Task: estimate the PBEsol result for NbW₃ (Pm-3m, no. 221).
Answer: density of states within about 0.2 eV of the Fermi level 1.419 states/eV per atom and mean Fermi velocity 3.396 10⁵ m/s

Task: estimate the PBEsol result for Pb2HfNbO6 (Fm-3m).
Answer: density of states within about 0.2 eV of the Fermi level 0.414 states/eV per atom

Task: estimate the PBE result for PtFeB (Fmmm, no. 69) (on the lattice of FeCoB).
Answer: density of states within about 0.2 eV of the Fermi level 0.786 states/eV per atom, spin polarisation near the Fermi level -32.81 % and largest spin moment on one atom 1.631 μB

Q: What does PBEsol give for AlCuLa₂ (P4/mmm, no. 123)?
A: The density of states within about 0.2 eV of the Fermi level is 0.879 states/eV per atom and the mean Fermi velocity is 3.201 10⁵ m/s.

Task: estimate the SCAN result for Sn4C3Ge (P3m1).
Answer: density of states within about 0.2 eV of the Fermi level 0.229 states/eV per atom

Task: estimate the PBE result for hcp Au (P6₃/mmc, no. 194) (+1.6% biaxial strain in the (11-20) plane).
Answer: density of states within about 0.2 eV of the Fermi level 0.303 states/eV per atom, mean Fermi velocity 12.86 10⁵ m/s and mean in-plane stress, positive in tension 0.763 GPa

Task: estimate the SCAN result for Pd.
Answer: density of states within about 0.2 eV of the Fermi level 2.020 states/eV per atom and mean Fermi velocity 2.979 10⁵ m/s

Task: estimate the PBE result for Ru₂CoSi₆ (P-3m1, no. 164) (on the lattice of CoNi2Si6).
Answer: density of states within about 0.2 eV of the Fermi level 0.390 states/eV per atom

Task: estimate the AM05+SOC result for WNi (P4/mmm, no. 123) (+3.6% shear strain between [100] and [001]).
Answer: density of states within about 0.2 eV of the Fermi level 0.912 states/eV per atom

Q: What does LDA (VWN) give for Ir2NiCuAl4 (Cmmm)?
A: The density of states within about 0.2 eV of the Fermi level is 0.309 states/eV per atom.

Q: What does GFN1-xTB (tight binding) give for ordered Si₀.₅Ge₀.₅ (P6₃/mmc, no. 194)?
A: The density of states within about 0.2 eV of the Fermi level is 0.469 states/eV per atom, the mean Fermi velocity is 6.433 10⁵ m/s and the energy relative to the P3m1 structure is 350.2 meV/atom.

Task: estimate the r2SCAN result for 1T-TiSe₂.
Answer: density of states within about 0.2 eV of the Fermi level 0.241 states/eV per atom and mean Fermi velocity 3.949 10⁵ m/s